First-principles data

| Compound | Symmetry | Case | Functional | Result |
|---|---|---|---|---|
| Sc3PbB | Pm-3m | holes | HSE06 with spin–orbit coupling | highest power factor over relaxation time (300 K) 7.6 ×10¹⁰ W/(m K² s); highest power factor over relaxation time (600 K) 24 ×10¹⁰ W/(m K² s); highest power factor over relaxation time (900 K) 35 ×10¹⁰ W/(m K² s) |
| CaGe<sub>2</sub> | P-3m1 | electron carriers | HSE06 with spin–orbit coupling | highest power factor over relaxation time (300 K) 5.1 ×10¹⁰ W/(m K² s); highest power factor over relaxation time (600 K) 19 ×10¹⁰ W/(m K² s); highest power factor over relaxation time (900 K) 41 ×10¹⁰ W/(m K² s) |
| orthorhombic AgNO<sub>3</sub> | - | free holes | HSE06 with spin–orbit coupling | highest power factor over relaxation time (600 K) 8.5 ×10¹⁰ W/(m K² s); highest power factor over relaxation time (900 K) 9.9 ×10¹⁰ W/(m K² s) |
| TcP3 | Pnma | holes | HSE06 with spin–orbit coupling | highest power factor over relaxation time (with a coefficient of at least 100 microvolt per K, 300 K) 7.0 ×10¹⁰ W/(m K² s) |